CrS (No. 131) / r2SCAN meta-GGA / mass per unit volume: 3.46 g cm⁻³ / decomposition energy (negative if stable): 109 meV/atom / cohesive energy (E_coh): 4.01 eV/atom [experiment: CrS (phase not stated): density 4.091 g/cm³ (x-ray), cohesive energy 824 kJ/mol (heats of formation)]
rock salt WC / r2SCAN meta-GGA / mass per unit volume: 15.64 g cm⁻³ / cohesive energy (E_coh): 7.48 eV/atom / total density of states (TDOS) at EF: 0.498 per eV per atom [experiment: WC (P-6m2): density 15.65 g/cm³ (powder); WC (hexagonal, P-6m2): cohesive energy 8.31 eV per atom (atomization energy from thermochemical data at 298 K)]
Ge₂As₂Te₅ (No. 164) / r2SCAN+D4 / mass per unit volume: 6.28 g cm⁻³ / decomposition energy (negative if stable): 39 meV/atom [experiment: density 6.3 g/cm³ (trigonal, X-ray density)]
NbCu2 (I4/mmm) / r2SCAN meta-GGA / mass per unit volume: 8.90 g cm⁻³ / cohesive energy (E_coh): 4.67 eV/atom / total density of states (TDOS) at EF: 0.748 per eV per atom
WMnMg₂N₄ (No. 51) / r2SCAN meta-GGA / mass per unit volume: 7.39 g cm⁻³ / decomposition energy (negative if stable): 142 meV/atom / cohesive energy (E_coh): 5.04 eV/atom
CoNi4PdB2 (Pmn21) / DFT (PBEsol) / mass per unit volume: 9.08 g cm⁻³ / decomposition energy (negative if stable): 65 meV/atom / total density of states (TDOS) at EF: 0.90 per eV per atom
Ni₂Sb₂Te₅ (No. 12) / r2SCAN+rVV10 / mass per unit volume: 7.14 g cm⁻³ / decomposition energy (negative if stable): 69 meV/atom / cohesive energy (E_coh): 3.25 eV/atom / total density of states (TDOS) at EF: 0.42 per eV per atom
Fe₁₁Mo₃Ti₅ (No. 187) / r2SCAN meta-GGA / mass per unit volume: 7.41 g cm⁻³ / decomposition energy (negative if stable): 51 meV/atom / cohesive energy (E_coh): 4.95 eV/atom / total density of states (TDOS) at EF: 0.68 per eV per atom
Fe2Ni2Ir (Pmmn) / r2SCAN meta-GGA / mass per unit volume: 11.65 g cm⁻³ / decomposition energy (negative if stable): 71 meV/atom / cohesive energy (E_coh): 5.24 eV/atom / total density of states (TDOS) at EF: 0.67 per eV per atom
Cr₇N (No. 129) / r2SCAN meta-GGA / mass per unit volume: 6.55 g cm⁻³ / decomposition energy (negative if stable): 9 meV/atom / cohesive energy (E_coh): 3.86 eV/atom / total density of states (TDOS) at EF: 0.09 per eV per atom
Rb₃LiB₄F₁₆ (No. 6) / r2SCAN meta-GGA / mass per unit volume: 2.86 g cm⁻³ / decomposition energy (negative if stable): 23 meV/atom / cohesive energy (E_coh): 4.99 eV/atom
CdAg₂GeO₄ (No. 125) / r2SCAN meta-GGA / mass per unit volume: 7.01 g cm⁻³ / decomposition energy (negative if stable): 138 meV/atom / cohesive energy (E_coh): 3.71 eV/atom
Nb2V6BeB4 (I4/mcm) / r2SCAN meta-GGA / mass per unit volume: 6.25 g cm⁻³ / cohesive energy (E_coh): 5.91 eV/atom / total density of states (TDOS) at EF: 0.618 per eV per atom
MnSc2HfSe6 (Fdd2) / r2SCAN+rVV10 / mass per unit volume: 5.63 g cm⁻³ / decomposition energy (negative if stable): 43 meV/atom / cohesive energy (E_coh): 5.07 eV/atom
Sn2VO5 (P21/c) / r2SCAN+U+rVV10 / mass per unit volume: 6.23 g cm⁻³ / decomposition energy (negative if stable): 15 meV/atom
Mo₂ZrO₆ (No. 14) / r2SCAN meta-GGA / mass per unit volume: 6.21 g cm⁻³ / decomposition energy (negative if stable): 21 meV/atom / cohesive energy (E_coh): 6.41 eV/atom / total density of states (TDOS) at EF: 0.11 per eV per atom
hexagonal perovskite Ta₄Ba₅O₁₅ / r2SCAN meta-GGA / mass per unit volume: 7.94 g cm⁻³ / decomposition energy (negative if stable): -41 meV/atom / cohesive energy (E_coh): 6.84 eV/atom
Cu₃Ca₄S₅ (No. 194) / r2SCAN meta-GGA / mass per unit volume: 3.56 g cm⁻³ / decomposition energy (negative if stable): 92 meV/atom / cohesive energy (E_coh): 4.50 eV/atom / total density of states (TDOS) at EF: 0.12 per eV per atom
MnCo4InAl2 (I4/mmm) / r2SCAN meta-GGA / mass per unit volume: 7.56 g cm⁻³ / decomposition energy (negative if stable): 151 meV/atom / cohesive energy (E_coh): 4.14 eV/atom / total density of states (TDOS) at EF: 0.33 per eV per atom
Ta2ReSi (P42/n), no spin / r2SCAN meta-GGA / mass per unit volume: 15.06 g cm⁻³ / cohesive energy (E_coh): 7.51 eV/atom / total density of states (TDOS) at EF: 0.453 per eV per atom
ScSbS3 (Pnma) / r2SCAN+rVV10 / mass per unit volume: 3.80 g cm⁻³ / cohesive energy (E_coh): 4.51 eV/atom
Rh₂Mg₃H₁₂ (No. 147) / r2SCAN meta-GGA / mass per unit volume: 3.39 g cm⁻³ / decomposition energy (negative if stable): 41 meV/atom / cohesive energy (E_coh): 2.88 eV/atom
orthorhombic NiGdO₃ / r2SCAN meta-GGA / mass per unit volume: 8.17 g cm⁻³ / decomposition energy (negative if stable): -66 meV/atom / cohesive energy (E_coh): 5.90 eV/atom / total density of states (TDOS) at EF: 0.11 per eV per atom
AuCuNiSe (No. 65) / r2SCAN+rVV10 / mass per unit volume: 10.40 g cm⁻³ / decomposition energy (negative if stable): 210 meV/atom / cohesive energy (E_coh): 3.89 eV/atom / total density of states (TDOS) at EF: 0.19 per eV per atom